compound  space group  system  functional  result
half-Heusler LiZnAs  F-43m  -  r2SCAN meta-GGA  formation energy per atom -0.5 eV per atom
MoTcCH  P3m1  -  r2SCAN meta-GGA  magnetic moment 0.0 μB per atom
Ir6Sn5B2  P-62m  -  r2SCAN+rVV10  ωp,max 3.71 eV; ωp,max/ωp,mid 1.3
PbSn(BO3)2  R-3  -  r2SCAN meta-GGA  calculated band gap 4.0 eV
Na4Ag2Se3  Imm2  temperature: 300  PET-MAD, anharmonic (SCPH), static frequency at 300 K, on a structure that the potential relaxed and DFT didn't  static ω(Γ) of the lowest optical branch at room temperature (SCPH, MLIP) 23 cm⁻¹
CaY2Se4  P2/m  -  HSE06 hybrid DFT  calculated band gap 1.9 eV
cobalt nickel phosphide CoNiP  F-43m  -  r2SCAN meta-GGA  formation energy per atom -0.5 eV per atom
lithium gold nitride Li5AuN2  P-3m1  -  r2SCAN meta-GGA  energy relative to the most stable decomposition products 38 meV atom⁻¹
ReTcP  Pnma  -  r2SCAN meta-GGA  magnetic moment 0.0 μB per atom
lanthanum thallium oxide La3TlO  Pm-3m  -  r2SCAN+rVV10  atomic volume 26 Å³/atom
W2B7  P63/mmc  -  r2SCAN meta-GGA  formation energy per atom -0.3 eV per atom
CaPdBN  P4/nmm  -  r2SCAN meta-GGA  magnetic moment 0.0 μB per atom
Ce2RuN3  Immm  -  r2SCAN meta-GGA  ρph(300 K) along the best-conducting direction (r2SCAN) 8.40 μΩ·cm
calcium magnesium copper arsenide Ca3Mg2Cu2As4  P-3m1  -  r2SCAN+rVV10  atomic volume 21 Å³/atom
Mg2HgTe3  Imm2  -  r2SCAN+rVV10 with independent particles and r2SCAN+rVV10's gap, at long wavelengths  long-wavelength birefringence in the independent-particle approximation 0.042; independent-particle refractive index in the long-wavelength limit 2.66
CsLi2TlI4  P-4m2  -  r2SCAN meta-GGA  atomic volume 38 Å³/atom